First-principles data

When polar orthorhombic (Pca21) ZrO2 with Cr on 12.5% of the cation sites and compensating vacancies on 3.12% of the O sites (0 GPa, one Zr28Cr4O62 quasirandom supercell, spatially uniform +P to −P switching, tetragonal pathway) is calculated with HSE06 on r2SCAN+rVV10 geometries (remark: not checked against measurements; the tetragonal structure is distorted), the switching barrier is 81.0 meV per formula unit.
We ran DFT-PBEsol on Al-doped polar orthorhombic (Pca2_1) ZrO2 with Al on 6.25% of cation sites, compensating vacancies on 1.56% and uncompensated vacancies on 1.56% of the O sites (0 GPa, one Zr30Al2O62 quasirandom supercell, spatially uniform +P to −P switching, cross-plane oxygen motion through Pbcm) (remark: not checked against measurements) and found that its switching barrier is 127.3 meV per formula unit, its energy of the reversed state relative to the start, with the dopants left in place is 32.2 meV per formula unit and its spontaneous polarization (half the charge switched along c) is 70.3 μC/cm².